Simulation summary

| crystal | system | theory | remark | result |
|---|---|---|---|---|
| hydroxylated (101) face of α-cristobalite SiO2 with 4.9 OH nm⁻² present as single silanols | band of the N-N stretch of NH bonded to Hf and N (mixed with the symmetric N-C stretch of CH3 bonded to N; rock of CH3 bonded to N; one mode per cell) at the reacting site after the step O-HfCl3* + Me2NNH2 → O-HfCl2(NHNMe2)* + HCl (earlier: HfCl4 binds at O-H and loses Cl as HCl), 1.6 nm² per periodic cell | rev-vdW-DF2 | the product may have lower forms | mean length of the bonds involved in the stretch 1.422 Å |
| β-Si3N4(0001) with 6.0 NH2/nm² and 6.0 NH/nm² | band of the N-H stretch of weakly hydrogen-bonded NH bonded to two Si (one mode per cell) at the reacting site before the step N-HfCl3* + N2H4 → N-HfCl2(NHNH2)* + HCl (earlier: HfCl4 binds at N-H and loses Cl as HCl), 1.5 nm² per periodic cell | DFT (PBEsol) | - | mean length of the bonds involved in the stretch 1.041 Å |
| amorphous InGaZnO4 with 6.9 OH per nm² | band of the antisymmetric C-H stretch of CH3 bonded to C (6 modes per cell) at the reacting site before the step O-SiH2(NHtBu)* + H2O → O-SiH2(OH)* + tBuNH2 (earlier: SiH2(NHtBu)2 binds at O-H and loses NHtBu as tBuNH2), 1.2 nm² cell | rev-vdW-DF2 | one small patch, and a learned potential made the glass | mean length of the bonds involved in the stretch 1.103 Å |
| clean Si(001)-2×1 | band of the C-B stretch of BH2 bonded to C and Si (mixed with the Si-C stretch of C bonded to B and three Si; one mode per cell) at the reacting site after the step BH3(g) → BH2* + H* (at the two atoms of one dimer (bare Si and bare C)), 2.4 nm² cell | rev-vdW-DF2 | the product may have lower forms | mean length of the bonds involved in the stretch 1.559 Å |
| hydroxylated monoclinic HfO2(-111), with 2.3 terminal OH and 2.3 bridging OH per nm² | band of the Hf-O stretch of OH bonded to two Hf (the lower in wavenumber of 2 such; one mode per cell) at the reacting site after the step O-H* + HfBr4 → O-HfBr3* + HBr, 1.3 nm² cell | rev-vdW-DF2 | the product may have lower forms | mean length of the bonds involved in the stretch 2.156 Å |
| Ru(0001), with a quarter layer of O in hcp hollows (2×2) | band of the antisymmetric Pt-C stretch of CH3 bonded to Pt (one mode per cell) at the reacting site after the step Pt(MeCp)Me3 → Pt(MeCp)Me2* + Me*, 1.0 nm² cell | rev-vdW-DF2 | the product may have lower forms | mean length of the bonds involved in the stretch 2.094 Å |
| bare Mo(110) | band of the Al-C stretch of CH3 bonded to Al (one mode per cell) at the reacting site after the step AlMe3 → AlMe2* + Me*, 1.1 nm² cell | r2SCAN+rVV10 | the product may have lower forms | mean length of the bonds involved in the stretch 1.960 Å; Cartesian spring constant between the bonded atoms along the internuclear axis 11.0 eV/Å² |
| bare wurtzite ZnO(10-10) | band of the antisymmetric Zn-O stretch of O bonded to Mo and three Zn (mixed with the antisymmetric Mo-O stretch of O bonded to Mo and three Zn; the higher in wavenumber of 2 such; one mode per cell) at the reacting site after the step MoO2Cl2 → MoO2Cl* + Cl*, 1.3 nm² cell | rev-vdW-DF2 | the product may have lower forms | mean length of the bonds involved in the stretch 2.048 Å |
| AlN(10-10) passivated with one OH group on every outermost Al and one H atom on every outermost N | band of the O-H stretch of weakly hydrogen-bonded OH bonded to Al (one mode per cell) at the reacting site after the step O-H* + Hf(NMe2)4 → O-Hf(NMe2)3* + HNMe2, 0.9 nm² per periodic cell | DFT (PBEsol) | the product may have lower forms | mean length of the bonds involved in the stretch 0.973 Å |
| bare Ir(111) | band of the Ir-Si stretch of Si bonded to three C and Ir (mixed with the skeletal bend at Si bonded to three C and Ir; one mode per cell) at the reacting site before the step SiMe3* → SiMe2* + Me* (earlier: SiMe3(NMe2) dissociates at its bond to NMe2), 1.0 nm² cell | rev-vdW-DF2 | - | mean length of the bonds involved in the stretch 2.434 Å |